According to r2SCAN+U, CeOCl [P4/nmm] has a formation energy of -3.51 eV/atom. Measurements on CeOCl (P4/nmm) find a formation enthalpy of -239 kcal/mol (298 K).

According to DFT-r2SCAN, palladium phosphide (PdP2) [C2/c] has a formation energy of -0.50 eV/atom.

According to DFT-r2SCAN, Li8NaNSe3 [Pm-3m] has a formation energy of -1.10 eV/atom.

According to DFT-r2SCAN, β-Na3SbS4 has a formation energy of -0.94 eV/atom.

According to r2SCAN+U, potassium sodium manganese fluoride (KNa2MnF6) [P-1] has a formation energy of -2.97 eV/atom.

According to DFT-r2SCAN, MgCO3 [P213] has a formation energy of -2.10 eV/atom. When MgCO3 (R-3c) is measured, the formation enthalpy is -1095.8 kJ/mol, or -2.2714 eV/atom (298 K).

According to r2SCAN+U, Ni3Mo2O8(TeO3) [C2/m] has a formation energy of -1.60 eV/atom.

According to r2SCAN+rVV10, lanthanum tin chloride (La2SnCl2) [P-3m1] has a formation energy of -1.96 eV/atom.

At the DFT-PBE level, cesium copper selenide (Cs3CuSe2) [R-3c] shows a formation energy of -0.93 eV/atom.

According to r2SCAN+U, rubidium cobalt bromide (Rb2CoBr4) [P21/m] has a formation energy of -1.48 eV/atom.

According to r2SCAN+D4, LiH2PO4 [P42cm] has a formation energy of -1.94 eV/atom. In the lab, LiH2PO4 (Pna21) shows a formation enthalpy of -1586.6 kJ/mol (298 K).

According to DFT-PBEsol, cesium sodium lead chloride (CsNa2Pb2Cl7) [I4/mmm] has a formation energy of -1.54 eV/atom.

At the DFT-r2SCAN level, Tl4NdTe5 [R-3m] shows a formation energy of -0.63 eV/atom.

According to r2SCAN+U, cesium magnesium vanadium fluoride (CsMgVF6) [Imma] has a formation energy of -3.46 eV/atom.

According to r2SCAN+D4, H5O2Cl3 [P2/m] has a formation energy of -0.83 eV/atom.

According to DFT-r2SCAN, yttrium hafnium carbide (YHf4C5) [I4/m] has a formation energy of -0.86 eV/atom.